DFT results

According to r2SCAN meta-GGA, Fe2CoNi3 intermetallic [P4/mmm, #123] has a largest atomic magnetic moment of 3.10 μB, a magnetic polarization J of 1.70 T, a magnitude of the spin polarisation P at the Fermi energy of 60 % and a lowest energy among non-FM spin configurations, referenced to FM of 18.2 meV per magnetic atom.

At the r²SCAN+rVV10 level, Cr2TiO8 (chromium titanium oxide) [P213, #198] shows a modulus of rigidity of 28 GPa and a Young's modulus of elasticity of 76 GPa.

According to HSE06 hybrid DFT, SrCu2O4 (strontium copper oxide) [P4/mnc, #128] has a calculated band-gap energy of 2.97 eV.

According to r2SCAN meta-GGA, Pd2TlPb3 [Fmm2] has a net spin moment of 0.00 Bohr magnetons per atom.